Relaxed structures from a DFT study of the reaction RuCl4* → RuCl3* + Cl* on Ru/Si-terminated CsCl-type RuSi(110) precovered with 4.1 I per nm²

They can include metastable forms and reference structures, such as a clean host or a free molecule. Learned potentials proposed many of the starting structures, and made any amorphous part.

A slab (I4Ru32Si32), relaxed in rev-vdW-DF2 with the first 32 atoms held:
68
Lattice="10.1525 0 0 -3.3842 9.5719 0 0 0 25" pbc="T T F"
Ru 0.846 1.196 6
Si 3.384 1.196 6
Ru 5.922 1.196 6
Si 8.46 1.196 6
Si 0 3.59 6
Ru 2.538 3.59 6
Si 5.076 3.59 6
Ru 7.614 3.59 6
Ru -0.846 5.982 6
Si 1.692 5.982 6
Ru 4.23 5.982 6
Si 6.768 5.982 6
Si -1.692 8.375 6
Ru 0.846 8.375 6
Si 3.384 8.375 6
Ru 5.922 8.375 6
Si 0 0 8.072
Ru 2.538 0 8.072
Si 5.076 0 8.072
Ru 7.614 0 8.072
Ru -0.846 2.393 8.072
Si 1.692 2.393 8.072
Ru 4.23 2.393 8.072
Si 6.768 2.393 8.072
Si -1.692 4.786 8.072
Ru 0.846 4.786 8.072
Si 3.384 4.786 8.072
Ru 5.922 4.786 8.072
Ru -2.538 7.179 8.072
Si 0 7.179 8.072
Ru 2.538 7.179 8.072
Si 5.076 7.179 8.072
Ru 0.856 1.198 10.068
Ru 5.918 1.199 10.085
Ru 2.536 3.595 10.107
Ru 7.592 3.61 10.106
Ru -0.853 5.984 10.116
Ru 4.239 5.976 10.121
Ru 5.942 8.35 10.096
Ru 0.855 8.37 10.107
Si 3.382 1.197 10.166
Si 8.469 1.191 10.169
Si -0.019 3.58 10.196
Si 5.091 3.58 10.203
Si 1.69 5.982 10.186
Si 6.771 5.983 10.225
Si -1.712 8.388 10.201
Si 3.405 8.38 10.196
Ru 7.667 0.021 12.122
Ru 2.526 0.063 12.14
Ru 4.199 2.348 12.149
Ru 9.268 2.365 12.122
Si 1.616 2.413 12.168
Si 3.419 4.742 12.19
Ru 0.864 4.834 12.187
Ru 5.9 4.783 12.21
Ru 2.49 7.139 12.189
Ru -2.498 7.181 12.205
Si -0.027 7.226 12.164
Si 5.061 7.198 12.224
Si 1.779 9.545 12.206
Si -1.678 4.755 12.251
Si 6.765 2.378 12.35
Si -0.001 0.006 12.487
I 3.714 0.967 14.588
I 1.901 5.838 14.621
I 7.212 7.948 14.837
I 6.313 4.184 14.857
